At the r2SCAN+rVV10 level, a (010)-oriented surface of SrAg2GeS4 (Pmn21) (d_slab = 13.0 Å) shows a calculated smallest direct gap of 2.108 eV.
According to r²SCAN, Cu2CdSnSe3Te (Cm) has a lattice constant a of 8.431 Å, a lattice constant b of 8.405 Å, a lattice constant c of 7.182 Å and a β of the conventional cell of 125.4 °.
According to r2SCAN+SOC, Ca2Zn4Ga3Si (P-4m2) has a density of states within about 0.4 eV of the Fermi level of 0.286 states/eV per atom.
According to LAK, the neutral point defect Ga_Mg in Mg3Y3PdGa2 (P31m) (27-atom simulation cell, with respect to the elemental phases) (remark: doubtful: it includes the strain energy of another functional's geometry) has a formation energy of -0.76 eV.
At the MACE-MPA-0 (machine-learned potential) level, a (110)-oriented surface of Sc4FeGa3 (P4/mmm) (d_slab = 6.8 Å) shows a surface energy of 1.30 J/m2.
According to LDA, a two-dimensional structure of Al3B5N5P3 (Cm) (2 monolayers) has a mean electron effective mass of 0.67 m_e.
At the HSE06 level, a (0001)-oriented surface of MgPd4Sn2 (R-3m) (d_slab = 14.5 Å) shows a density of states within about 0.2 eV of the Fermi level of 0.410 states/eV per atom.
At the r²SCAN level, the point defect Ga_Al in Zn2AlNO2 (Cmc21) (1/6 substitution) shows a substitution energy of 2.40 eV.
According to GGA-PBEsol, the point defect Ge_Ga in Mg9InGa2 (P4/mmm) (1/8 substitution) has a substitution energy of -0.05 eV.
According to LDA, the neutral point defect H_i in Y10Sn3As3 (P-62m) (cell size N_atoms = 32) has a density of states within about 0.4 eV of the Fermi level of 0.727 states/eV per atom.
According to GGA-PBEsol, SnPt2O6 (C2/m) (remark: doubtful) has a hole mass (harmonic mean over directions) of 2.132 m_e.
At the GGA-PBEsol level, the point defect Sb_Pd in TiPd2 (I4/mmm) (1/18 substitution) shows a substitution energy of -0.45 eV.
At the optB88-vdW level, the point defect W_Ti in L21 TiCo2Al (with 25% tungsten) shows a density of states within about 0.4 eV of the Fermi level of 0.557 states/eV per atom, a spin polarisation near the Fermi level of 39.79 %, a net spin moment of the cell of 6.04 μB and a largest spin moment on one atom of 0.796 μB.
At the GGA-PBEsol level, the point defect Co_Ca in ilmenite-type calcium tin oxide (1/8 substitution) shows a calculated gap between filled and empty levels of 0.604 eV.
According to GGA-PBEsol, the neutral point defect Nb_Ta in Ta2Nb4Si5 (C2/c) (44-atom simulation cell, with respect to the elemental phases) has a formation energy of -0.16 eV.
According to Stillinger-Weber (force field), Cd4ZnSSe4 (R3m) has a shear modulus (Hill average) of 32.18 GPa, a Young's modulus (Hill average) of 81.39 GPa, an elastic constant C11 of 107.8 GPa, an elastic constant C12 of 37.35 GPa, an elastic constant C13 of 31.82 GPa and an elastic constant C33 of 101.8 GPa.
According to GGA-PBEsol, a (110)-oriented film of Cs2Ga2As2O (roughly 8 angstroms thick, using the ordered phase's crystallographic axes, outermost cesium atoms replaced by rubidium) has a mean distance to the nearest neighbour of 2.350 Å, a height between the outermost atoms of 6.972 Å and a distance from a replaced site to the nearest atom of the rest of the film of 2.834 Å.
At the SOGGA level, the (11-20) surface of CoPbO6At (P312) (7.8 Å film) shows an ionization energy of 5.78 eV.
At the DSH level, the point defect Au_Hg (site 2 of 2) in MgHgSe2 (P1) (with 25% gold) shows a calculated widest gap near the Fermi level of 1.301 eV, a calculated gap between filled and empty levels of 1.301 eV, a net spin moment of the cell of 1 μB and a largest spin moment on one atom of 0.339 μB.
According to r2SCAN+rVV10, a (11-20)-oriented surface of Pd2NiAu (R-3m) (d_slab = 5.5 Å) has a density of states within about 0.2 eV of the Fermi level of 0.644 states/eV per atom, a spin polarisation near the Fermi level of -48.28 % and a largest spin moment on one atom of 1.194 μB.
At the r²SCAN level, the neutral point defect V_Co (next to 2 Co and 10 Pt) in Co3Pt5 (Cmmm) (cell size N_atoms = 32) shows a largest spin moment on one atom of 2.287 μB.
At the rVV10 level, a two-dimensional structure of Ca2HgBr6 (C2/m) (layer count 1) shows an ionization energy of 7.26 eV.
According to MACE-MPA-0 (machine-learned potential), the (100) surface of Ge2Te2S (Cmc21) (3.8 Å film) has a surface energy of 0.17 J/m2.
According to r²SCAN, Na3MgHP2O8 (P-1) has a lattice constant a of 5.148 Å, a lattice constant b of 5.196 Å and a lattice constant c of 6.806 Å.
According to r²SCAN, the point defect Ga_Ge (next to 2 Ge and 6 Sc) in scandium digermanide (ScGe2) (Cmcm) (1/36 substitution) has a lattice constant a of 3.868 Å, a lattice constant b of 15.05 Å, a lattice constant c of 3.792 Å, a mean distance from the doped site to its 8 nearest neighbours of 2.840 Å and a change in volume per atom of 0.103 %.
According to HSE06, AgPd3Au2Sn8 (Pm) has a density of states within about 0.4 eV of the Fermi level of 0.315 states/eV per atom.
According to r²SCAN, Al substituting for Mg in BaMg2Si2 (I4/mmm) (1 in 10) has a substitution energy of 0.35 eV.
According to GGA-PBEsol, the neutral point defect Hf_Ti (next to 1 Hf, 6 In and 5 Ti) in Hf2Ti4In3 (C2/m) (cell size N_atoms = 27) has a density of states within about 0.4 eV of the Fermi level of 1.009 states/eV per atom.
At the SG4 level, a (110)-oriented film of Hf2Pt2GaBi (~9 Å thick, outermost Bi replaced by Sb) shows a work function of 4.01 eV.
At the HSE06 level, a (100)-oriented surface of BaGa4 (I4/mmm) (d_slab = 11.3 Å) (remark: doubtful: it includes the strain energy of another functional's geometry) shows a surface energy of 0.74 J/m2.
At the HSEsol level, the (110) surface of Rh4NiIn5 (P4/mmm) (6.6 Å film) (remark: doubtful: it includes the strain energy of another functional's geometry) shows a surface energy of 1.47 J/m2.
At the HSE06 level, Ge substituting for N in CdCN2 (R-3m) (6.25% Ge) shows a net spin moment of the cell of 1 μB and a largest spin moment on one atom of 0.263 μB.